With PBEsol ΔSCF on HSE06 geometries, we obtain for a Zn atom (bonded to 4 O at 1.88 to 2.13 Å; 3.4 Å from the defect's centre; 4.0 Å into the amorphous InGaZn4O7 from the interface) at N on O's site with added H (charge +5; spin moment 1 μB; 6.7 Å into the amorphous InGaZn4O7 from the interface) in a stack of amorphous Al2O3 on an amorphous InGaZn4O7 substrate (remark: atoms' shifts narrowly missed their lab check; one small model of the interface; includes a wider rearrangement of the stack; an unsure alignment; atoms move off their sites) a Zn 2p core-level shift in the initial-state approximation, relative to the average for atoms inside the amorphous InGaZn4O7 in the absence of the defect of 1.28 eV and a screening contribution to the Zn 2p binding-energy shift with respect to the average inside the a-InGaZn4O7 without the defect of -0.06 eV.